First-principles data

compound & system & theory & remark & energy of formation for charge state -1 [eV] & energy of formation for charge state -2 [eV] \\
\hline
interstitial O$_{2}$ in low-density a-InGaZnO$_{4}$ (5.24 g/cm³) & E$_{F}$ = E$_{CBM}$, with respect to O$_{2}$(g), site bordering a void, geometry at charge 0: spin-triplet O$_{2}$, both O atoms without metal bonds & HISS & a learned potential made the glass; not checked against measurements, and a related check on crystals missed; without dispersion; one site in one model; includes a lasting rearrangement of the glass & -0.84 & -2.20 \\